Fe3Co2 in R-3m / DFT-r2SCAN / largest local moment 3.05 μ_B / saturation magnetization 2.44 T / unsigned degree of spin polarisation at EF 48 % / magnetic energy difference ΔE = E_other − EFM (lowest-energy other order) 163 meV per magnetic atom [experiment: Co0.4Fe0.6 (alloy): saturation magnetisation 2.45 T (film, electrodeposited with boron reducer, as deposited)]
NiAlCrO4 in Imma / r²SCAN+U / largest local moment 2.44 μ_B / saturation magnetization 0.00 T / magnetic energy difference ΔE = E_other − EFM (lowest-energy other order) -16 meV per magnetic atom